Within r2SCAN with HSE06 band edges, a native La interstitial in La₂WO₆ (#31) (remark: further charges may be stable) is found to have a charge-state transition level (3+/2+) referenced to the VBM of 3.25 eV and a charge-state transition level (3+/2+) under the CBM of 1.09 eV.
The (11-2) surface of SrHf(AsO4)2 (C2/m) (ending in O over O and O) was studied in r2SCAN, where its Δz of surface O (positive away from the slab center) equals -0.23 Å.